First-principles data

Crystal, System, Method, Remark, Result
gaseous InCl2(NHtBu), name: (tert-butylamido)dichloroindium, ωB97M-V//ωB97X-D3(BJ), not checked against measurements; the ion is at best metastable, adiabatic ionization energy 8.33 eV
gaseous Pt(MeCp), name: (methylcyclopentadienyl)platinum, PBE0-D3(BJ)//ωB97X-D3(BJ), -, adiabatic ionization energy 6.86 eV
gaseous Cp, name: cyclopentadienyl radical, CCSD(T)//ωB97X-D3(BJ), -, adiabatic ionization energy 8.39 eV; EA (adiabatic) 1.81 eV
gaseous GeHBr3, name: tribromogermane, PBE0-D3(BJ)//ωB97X-D3(BJ), not checked against measurements, adiabatic ionization energy 10.04 eV; vertical electron affinity 0.61 eV; EA (adiabatic) 1.79 eV; vertical electron detachment energy of the anion 3.16 eV
gaseous CF3CH2CHF2, "name: 1,1,1,3,3-pentafluoropropane", CCSD(T)//ωB97X-D3(BJ), the ion is at best metastable, adiabatic ionization energy 12.18 eV
gaseous PtBr, name: platinum monobromide, CCSD(T)//ωB97X-D3(BJ), not checked against measurements, adiabatic ionization energy 9.32 eV
gaseous SnCl3(NC4H8), name: trichloro(pyrrolidino)tin, PBE0-D3(BJ)//ωB97X-D3(BJ), not checked against measurements; the ion is at best metastable, adiabatic ionization energy 7.83 eV
gaseous PbOF, name: fluorooxolead, CCSD(T)//ωB97X-D3(BJ), not checked against measurements; a ground state's spin is unsure, adiabatic ionization energy 9.80 eV
gaseous Ni(dmamp)2, name: bis(1-dimethylamino-2-methyl-2-propoxo)nickel, B2GP-PLYP-D3(BJ)//ωB97X-D3(BJ), not checked against measurements, adiabatic ionization energy 6.20 eV; EA (adiabatic) 0.54 eV; vertical electron detachment energy of the anion 1.12 eV
gaseous CoOBr2, name: dibromooxocobalt, ωB97M-V//ωB97X-D3(BJ), "not checked against measurements; unsure, as CCSD(T) disagrees", AIE (cation rearranges) 9.05 eV
gaseous Cr(CO)5, name: pentacarbonylchromium, ωB97M-V//ωB97X-D3(BJ), far from the other functionals; a ground state's spin is unsure, adiabatic ionization energy 7.45 eV
gaseous ZnEt(NMe2), name: (dimethylamido)(ethyl)zinc, B2GP-PLYP-D3(BJ)//ωB97X-D3(BJ), not checked against measurements; a structure keeps a stray imaginary mode, adiabatic ionization energy 7.26 eV